Simulation summary

Rb3LuF6(010) (C2/m, No. 12), slab thickness = 9.9 Å by r2SCAN => calculated direct gap E_g,dir 5.278 eV
rubidium hexafluorohafnate(IV) (P-3m1, No. 164) by LDA => calculated direct gap E_g,dir 7.123 eV
hexagonal LaH3O3(0001), slab thickness = 5.7 Å by GW (G₀W₀@PBEsol) (remark: doubtful) => calculated direct gap E_g,dir 6.662 eV
BaAg2HfSe4(001) (I222, No. 23), slab thickness = 12.7 Å by HSE06 => calculated direct gap E_g,dir 2.125 eV
LaSnSbO6 (P312) by HSE06 => calculated direct gap E_g,dir 5.151 eV
Tl2HgSnTe4(100) (I-42m, No. 121), slab thickness = 4.2 Å by PBEsol => calculated direct gap E_g,dir 0.644 eV
Zn2OS(110) (I-42d, No. 122), slab thickness = 8.7 Å by r2SCAN => calculated direct gap E_g,dir 2.124 eV
NaCd4As3(11-20) (R-3m, No. 166), slab thickness = 4.4 Å by HSE06 => calculated direct gap E_g,dir 1.192 eV